{"formula": "Si–O bond-breaking step in the wet etching of SiO2 (modeled by the Si(OH)F2-OSiH3 cluster) by aqueous HF with HCl", "case": "3 additional explicit water molecules, 1 M preassociated etchant, associative pathway", "xc": "DLPNO-CCSD(T)/CBS//B3LYP-D4 plus ωB97M-V/SMD solvation", "remark": "this method missed its lab check; the change with temperature is unreliable", "log10 of the per-bond transition state theory rate in s⁻¹ at 80 °C with 1 M preformed etchant complex": 3.9}
{"formula": "silicon nitride wet-etch step in which water, aided by NH3, cleaves the Si-N bond of the model cluster Si(NH2)3-NHSiH3 in aqueous solution", "case": "3 added explicit waters, c(etchant) = 1 mol/L, along the associative path", "xc": "ωB97M-V/C-PCM//B3LYP-D4", "remark": "this method missed its lab check; the change with temperature is unreliable; ωB97M-V's Si-N barriers are far below those from measured etch rates", "common logarithm of the transition-state theory (TST) rate per bond per second in 1 molar etchant at 80 °C": -1.9}
{"formula": "Si-O hydrolysis aided by H2PO4⁻ (aqueous, SiO2 modeled as the cluster Si(OH)F2-OSiH3)", "case": "3 added explicit waters, c(etchant) = 1 mol/L, along the associative path", "xc": "LC-ωPBE-D3(BJ)/SMD//B3LYP-D4", "remark": "this method missed its lab check; the change with temperature is unreliable", "common logarithm of the transition-state theory (TST) rate per bond per second in 1 molar etchant at 80 °C": 5.9, "common logarithm of the transition-state theory (TST) rate per bond per second in 1 molar etchant at 160 °C": 5.3}
{"formula": "aqueous cleavage of the Si-Si bond of SiH3-SiH3 (a cluster model of silicon) by F⁻ with NH4⁺", "case": "3 additional explicit water molecules, 1 M preassociated etchant, associative pathway", "xc": "DLPNO-CCSD(T)/CBS//B3LYP-D4 plus ωB97M-V/SMD solvation", "remark": "this method missed its lab check; the change with temperature is unreliable; rough, as its top isn't a saddle", "log10 of the per-bond transition state theory rate in s⁻¹ at 80 °C with 1 M preformed etchant complex": -3.3}
{"formula": "Si–Si bond cleavage in the silicon cluster model Si(SiH3)F2-SiH3 by OH⁻ in the presence of N(CH3)4⁺ in aqueous solution", "case": "3 additional explicit water molecules, 1 M preassociated etchant, associative pathway", "xc": "LC-ωPBE-D3(BJ)/SMD//B3LYP-D4", "remark": "this method missed its lab check; the change with temperature is unreliable", "log10 of the per-bond transition state theory rate in s⁻¹ at 80 °C with 1 M preformed etchant complex": 4.6}
{"formula": "aqueous oxidation of the Si-Si bond of SiH3-SiH3 (a cluster model of silicon) by HO2⁻", "case": "1 M etchant, +3 explicit H2O, multi-step oxidation", "xc": "DLPNO-CCSD(T)/CBS//B3LYP-D4 plus ωB97M-V/SMD solvation", "remark": "this method missed its lab check; the change with temperature is unreliable", "common logarithm of the transition-state theory (TST) rate per bond per second in 1 molar etchant at 80 °C": 5.2}
{"formula": "aqueous cleavage of the B-O bond of B(OH)2-OPO(OH)2 (a cluster model of borophosphosilicate glass) by OH⁻", "case": "3 added explicit waters, c(etchant) = 1 mol/L, along the associative path", "xc": "ωB97M-V/C-PCM//B3LYP-D4", "remark": "this method missed its lab check; the change with temperature is unreliable", "common logarithm of the transition-state theory (TST) rate per bond per second in 1 molar etchant at 80 °C": 9.0}
{"formula": "aqueous cleavage of the Si-C bond of Si(OH)3-C≡CH (a cluster model of a low-k film, as made or after a plasma) by HF", "case": "3 added explicit waters, c(etchant) = 1 mol/L, along the associative path", "xc": "LC-ωPBE-D3(BJ)/SMD//B3LYP-D4", "remark": "this method missed its lab check; the change with temperature is unreliable", "common logarithm of the transition-state theory (TST) rate per bond per second in 1 molar etchant at 80 °C": -2.4}
{"formula": "aqueous oxidation of the Si-B bond of SiH2(OH)-BH3⁻ (a cluster model of boron-doped silicon) by H2O2", "case": "3 additional explicit water molecules, 1 M etchant, single-step oxidation", "xc": "DLPNO-CCSD(T)/CBS//B3LYP-D4 plus ωB97M-V/SMD solvation", "remark": "this method missed its lab check; the change with temperature is unreliable; B3LYP-D4 and ωB97M-V disagree, so the saddle may be misplaced", "common logarithm of the transition-state theory (TST) rate per bond per second in 1 molar etchant at 80 °C": -7.0}
{"formula": "aqueous cleavage of the Si-Si bond of Si(OSiH3)(SiH3)(OH)-SiH3 (a cluster model of silicon with oxygen) by F⁻", "case": "3 added explicit waters, c(etchant) = 1 mol/L, along the associative path", "xc": "r²SCAN-D4/SMD//B3LYP-D4", "remark": "this method missed its lab check; the change with temperature is unreliable", "common logarithm of the transition-state theory (TST) rate per bond per second in 1 molar etchant at 80 °C": 4.4}
{"formula": "aqueous cleavage of the Sn-O bond of Sn(CH3)(OH)2-OSn(OH)2CH3 (a cluster model of a tin-oxo resist) by oxalic acid", "case": "plus 3 explicit H2O, etchant conc. 1 M, route beginning with attachment of the incoming group to the metal", "xc": "PBE0-D3(BJ)/SMD//B3LYP-D4", "remark": "this method missed its lab check; the change with temperature is unreliable; the metal has fewer neighbors than in many solids, so may react far more easily than its film; the metal may hold too few waters; ωB97M-V's barriers on metals are below measured ones; forms with a further bridge, which can be much lower, were left out", "common logarithm of the transition-state theory (TST) rate per bond per second in 1 molar etchant at 80 °C": 7.6}
{"formula": "aqueous cleavage of the Si-O bond of Si-OH at a corner of the cube Si8O12, whose other corners bear H (a cluster model of SiO2) by HF", "case": "3 added explicit waters, c(etchant) = 1 mol/L, along the associative path", "xc": "LC-ωPBE-D3(BJ)/SMD//B3LYP-D4", "remark": "this method missed its lab check; the change with temperature is unreliable", "common logarithm of the transition-state theory (TST) rate per bond per second in 1 molar etchant at 80 °C": 3.7}
{"formula": "the aqueous cleavage of the Si-O bond of Si(OSiH3)2F-OSiH3 (a cluster model of SiO2) by HF", "case": "3 further explicit waters, etchant at 1 mol/L, associative path", "xc": "LC-ωPBE-D3(BJ)/SMD//B3LYP-D4", "remark": "this method missed its lab check; the change with temperature is unreliable", "common logarithm of the transition-state theory (TST) rate per bond per second in 1 molar etchant at 80 °C": 4.2}
{"formula": "cleavage of the Ti–O bond by H2O2 (O–O bond retained) in water for the Ti(OH)3-OTi(OH)3 cluster model of TiO2", "case": "plus 3 explicit H2O, etchant conc. 1 M, route beginning with attachment of the incoming group to the metal", "xc": "PBE0-D3(BJ)/SMD//B3LYP-D4", "remark": "this method missed its lab check; the change with temperature is unreliable; the metal has fewer neighbors than in many solids, so may react far more easily than its film; the metal may hold too few waters; ωB97M-V's barriers on metals are below measured ones; forms with a further bridge, which can be much lower, were left out", "common logarithm of the transition-state theory (TST) rate per bond per second in 1 molar etchant at 80 °C": 3.6}
{"formula": "oxidation of the Ge–Si bond in GeH2(SiH3)-SiH3 (a cluster model of SiGe) by aqueous H2O2 in the presence of F⁻", "case": "stepwise oxidation by 1 molar preassociated etchant with 3 added explicit waters", "xc": "ωB97M-V/C-PCM//B3LYP-D4", "remark": "this method missed its lab check; the change with temperature is unreliable; ωB97M-V's barriers for Ge and SiGe are far above those from measured etch rates", "log10 of the per-bond transition state theory rate in s⁻¹ at 80 °C with 1 M preformed etchant complex": -1.8}
{"formula": "cleavage of the Si-O bond in the hydrogen silsesquioxane model cluster SiH(OH)2-OSiH3 by aqueous HF2⁻", "case": "3 added explicit waters, c(etchant) = 1 mol/L, along the associative path", "xc": "LC-ωPBE-D3(BJ)/SMD//B3LYP-D4", "remark": "this method missed its lab check; the change with temperature is unreliable", "common logarithm of the transition-state theory (TST) rate per bond per second in 1 molar etchant at 80 °C": 4.6}
{"formula": "Zn-O bond cleavage in Zn(OH)(H2O)2-OIn(OH)2(H2O) (a cluster model for In, Ga, Zn or Sn oxides such as IGZO or ITO) by aqueous HF", "case": "plus 3 explicit H2O, etchant conc. 1 M, route beginning with attachment of the incoming group to the metal", "xc": "ωB97M-V/C-PCM//B3LYP-D4", "remark": "this method missed its lab check; the change with temperature is unreliable; the metal has fewer neighbors than in many solids, so may react far more easily than its film; the metal may hold too few waters; ωB97M-V's barriers on metals are below measured ones; forms with a further bridge, which can be much lower, were left out", "common logarithm of the transition-state theory (TST) rate per bond per second in 1 molar etchant at 80 °C": 6.5}
{"formula": "the aqueous cleavage of the Si-O bond of Si(CH3)2F-OSiH3 (a cluster model of a low-k organosilicate) by HF", "case": "3 further explicit waters, etchant at 1 mol/L, associative path", "xc": "DLPNO-CCSD(T)/CBS//B3LYP-D4 plus ωB97M-V/SMD solvation", "remark": "this method missed its lab check; the change with temperature is unreliable", "common logarithm of the transition-state theory (TST) rate per bond per second in 1 molar etchant at 80 °C": -0.6}
{"formula": "Ta-O bond breaking by F⁻(aq) in Ta2O5 modeled as a TaO(OH)2-OTaO(OH)2 cluster", "case": "plus 3 explicit H2O, etchant conc. 1 M, route beginning with attachment of the incoming group to the metal", "xc": "ωB97M-V/C-PCM//B3LYP-D4", "remark": "this method missed its lab check; the change with temperature is unreliable; the metal has fewer neighbors than in many solids, so may react far more easily than its film; the metal may hold too few waters; ωB97M-V's barriers on metals are below measured ones; forms with a further bridge, which can be much lower, were left out", "common logarithm of the transition-state theory (TST) rate per bond per second in 1 molar etchant at 80 °C": 2.9}
{"formula": "the aqueous oxidation of the Si-H bond of Si(SiH3)(OH)2-H (a cluster model of silicon) by H2O2", "case": "3 further explicit waters, etchant at 1 mol/L, multistep oxidation", "xc": "LC-ωPBE-D3(BJ)/SMD//B3LYP-D4", "remark": "this method missed its lab check; the change with temperature is unreliable", "common logarithm of the transition-state theory (TST) rate per bond per second in 1 molar etchant at 80 °C": -9.7}
{"formula": "aqueous SiH(SiH3)2-H + OH⁻ reaction (Si-H cleavage, Si cluster model)", "case": "3 added explicit waters, c(etchant) = 1 mol/L, along the associative path", "xc": "DLPNO-CCSD(T)/CBS//B3LYP-D4 plus ωB97M-V/SMD solvation", "remark": "this method missed its lab check; the change with temperature is unreliable", "common logarithm of the transition-state theory (TST) rate per bond per second in 1 molar etchant at 80 °C": 0.1}
{"formula": "aqueous cleavage of the Si-O bond of Si(CH3)3-OSi(OH)3 (a cluster model of a silylated oxide or low-k film) by water (helped by NH3)", "case": "direct reaction in 1 M etchant without forming an adduct, 3 extra explicit solvent waters", "xc": "ωB97M-V/C-PCM//B3LYP-D4", "remark": "this method missed its lab check; the change with temperature is unreliable", "common logarithm of the transition-state theory (TST) rate per bond per second in 1 molar etchant at 80 °C": -3.7}
{"formula": "the aqueous cleavage of the Si-H bond of Si(OH)F2-H by HF2⁻", "case": "3 further explicit waters, etchant at 1 mol/L, associative path", "xc": "r²SCAN-D4/SMD//B3LYP-D4", "remark": "this method missed its lab check; the change with temperature is unreliable", "common logarithm of the transition-state theory (TST) rate per bond per second in 1 molar etchant at 80 °C": 6.8}
{"formula": "B-O bond breaking by F⁻(aq) in B2O3 modeled as a B(OH)2-OB(OH)2 cluster", "case": "3 added explicit waters, c(etchant) = 1 mol/L, along the associative path", "xc": "DLPNO-CCSD(T)/CBS//B3LYP-D4 plus ωB97M-V/SMD solvation", "remark": "this method missed its lab check; the change with temperature is unreliable", "common logarithm of the transition-state theory (TST) rate per bond per second in 1 molar etchant at 80 °C": 0.9}
{"formula": "the aqueous cleavage of the Si-O bond of Si(OSiH3)2(OH)-OSiH3 (a cluster model of SiO2) by acid hydrolysis with H3O⁺", "case": "3 further explicit waters, etchant at 1 mol/L, associative path", "xc": "PBE0-D3(BJ)/SMD//B3LYP-D4", "remark": "this method missed its lab check; the change with temperature is unreliable; probably too high, as the hydronium must stay beside the bond", "common logarithm of the transition-state theory (TST) rate per bond per second in 1 molar etchant at 80 °C": -2.3, "common logarithm of the transition-state theory (TST) rate per bond per second in 1 molar etchant at 160 °C": -1.4}
{"formula": "the aqueous cleavage of the Si-O bond of Si(OH)2F-OSiH3 (a cluster model of SiO2) by acid hydrolysis with H3O⁺", "case": "3 further explicit waters, etchant at 1 mol/L, associative path", "xc": "PBE0-D3(BJ)/SMD//B3LYP-D4", "remark": "this method missed its lab check; the change with temperature is unreliable; probably too high, as the hydronium must stay beside the bond", "common logarithm of the transition-state theory (TST) rate per bond per second in 1 molar etchant at 80 °C": -1.1, "common logarithm of the transition-state theory (TST) rate per bond per second in 1 molar etchant at 160 °C": -0.7}
{"formula": "cleavage of the Si–O bond by H2O2 (O–O bond retained) in water for the Si(OSiH3)F2-OSiH3 cluster model of SiO2", "case": "3 added explicit waters, c(etchant) = 1 mol/L, along the associative path", "xc": "r²SCAN-D4/SMD//B3LYP-D4", "remark": "this method missed its lab check; the change with temperature is unreliable", "common logarithm of the transition-state theory (TST) rate per bond per second in 1 molar etchant at 80 °C": 1.1}
{"formula": "aqueous cleavage of the Si-O bond of Si(OH)2-O in the ring Si(OH)2O(SiH2O)2 (a cluster model of strained SiO2) by acid hydrolysis with H3O⁺", "case": "3 added explicit waters, c(etchant) = 1 mol/L, along the associative path", "xc": "ωB97M-V/C-PCM//B3LYP-D4", "remark": "this method missed its lab check; the change with temperature is unreliable; probably too high, as the hydronium must stay beside the bond", "common logarithm of the transition-state theory (TST) rate per bond per second in 1 molar etchant at 80 °C": -2.6, "common logarithm of the transition-state theory (TST) rate per bond per second in 1 molar etchant at 160 °C": -1.6}
{"formula": "cleavage of the Ga–O bond by H2O2 (O–O bond retained) in water for the Ga(OH)F(H2O)-OGa(OH)2(H2O) cluster model of Ga2O3", "case": "plus 3 explicit H2O, etchant conc. 1 M, route beginning with attachment of the incoming group to the metal", "xc": "r²SCAN-D4/SMD//B3LYP-D4", "remark": "this method missed its lab check; the change with temperature is unreliable; the metal has fewer neighbors than in many solids, so may react far more easily than its film; the metal may hold too few waters; ωB97M-V's barriers on metals are below measured ones; forms with a further bridge, which can be much lower, were left out", "common logarithm of the transition-state theory (TST) rate per bond per second in 1 molar etchant at 80 °C": 6.4}
{"formula": "Si-O bond-breaking step in wet etching of low-k OSG (modeled by the Si(CH3)3-OSiH3 cluster) by aqueous F⁻", "case": "3 added explicit waters, c(etchant) = 1 mol/L, along the associative path", "xc": "LC-ωPBE-D3(BJ)/SMD//B3LYP-D4", "remark": "this method missed its lab check; the change with temperature is unreliable", "common logarithm of the transition-state theory (TST) rate per bond per second in 1 molar etchant at 80 °C": -3.1}
{"formula": "the aqueous cleavage of the Si-F bond of Si(OSiH3)(OH)2-F (a cluster model of fluorinated SiO2) by water (helped by HF)", "case": "3 further explicit waters, etchant at 1 mol/L, associative path", "xc": "PBE0-D3(BJ)/SMD//B3LYP-D4", "remark": "this method missed its lab check; the change with temperature is unreliable", "common logarithm of the transition-state theory (TST) rate per bond per second in 1 molar etchant at 80 °C": -0.1}
{"formula": "aqueous-phase hydrolysis of the Ga-As linkage by water in the Ga(OH)2(H2O)-AsH2 cluster representing GaAs", "case": "hydrolyzed in pure water, 4 more waters included explicitly", "xc": "r²SCAN-D4/SMD//B3LYP-D4", "remark": "this method missed its lab check; the change with temperature is unreliable; the metal has fewer neighbors than in many solids, so may react far more easily than its film; the metal may hold too few waters; ωB97M-V's barriers on metals are below measured ones", "log10(k_Eyring/s⁻¹) per bond at 80 °C in pure water": 2.5, "log10(k_Eyring/s⁻¹) per bond at 160 °C in pure water": 3.3}